{"compound": "In2 O5 Sn1", "space_group": "#141", "system": "(114) surface", "method": "r²SCAN", "surface formation energy [J/m2]": 1.1}
{"compound": "La4 O4 S1 Se2", "space_group": "#38", "system": "(013) surface", "method": "r²SCAN", "surface formation energy [J/m2]": 0.7}
{"compound": "Hf2 Sn1", "space_group": "#62", "system": "(101) surface", "method": "r²SCAN", "surface formation energy [J/m2]": 1.7}
{"compound": "Nb1 O5 V1", "space_group": "#9", "system": "(110) surface", "method": "r²SCAN", "surface formation energy [J/m2]": 0.7}
{"compound": "Al1 Co6 Mn5", "space_group": "#65", "system": "(110) surface", "method": "r²SCAN", "surface formation energy [J/m2]": 2.4}
{"compound": "TiWCu", "space_group": "P4/nmm", "system": "(110) surface", "method": "PBEsol", "surface formation energy [J/m2]": 2.5}
{"compound": "Bi1 In4 P3", "space_group": "#38", "system": "(124) surface", "method": "r2SCAN+rVV10", "surface formation energy [J/m2]": 0.6}
{"compound": "trifluoroiodomethane", "space_group": "#64", "system": "(201) surface", "method": "r2SCAN+rVV10", "surface formation energy [J/m2]": 0.1}
{"compound": "Ba2 F7 Y1", "space_group": "#15", "system": "(11-1) surface", "method": "r²SCAN", "surface formation energy [J/m2]": 0.5}
{"compound": "Zr3O", "space_group": "R-3c", "system": "(0001) surface", "method": "r²SCAN", "surface formation energy [J/m2]": 1.9}
{"compound": "HfSi2O6", "space_group": "C2/c", "system": "(110) surface", "method": "r²SCAN", "surface formation energy [J/m2]": 1.0}
{"compound": "Sc2CoCuSn2", "space_group": "P3m1", "system": "(10-13) surface", "method": "r2SCAN+rVV10", "surface formation energy [J/m2]": 1.5}